Calculated properties

B_C–H complex near the SiO2/4H-SiC(11-20) interface, 2.2 Å on the 4H-SiC side of interface 1 by TASK (remark: one site in one model; one charge is only metastable; the passivant doesn't stay bonded at the defect; includes a wider rearrangement of the stack; its depth differs with its charge; the same calculation in HSE06 missed its lab check) => E(+4/+3) − E_V in terms of the 4H-SiC valence band edge -0.26 eV, E(+3/+2) − E_V in terms of the 4H-SiC valence band edge -0.40 eV, E(+2/+1) − E_V in terms of the 4H-SiC valence band edge -0.60 eV, E(+2/0) − E_V in terms of the 4H-SiC valence band edge -0.26 eV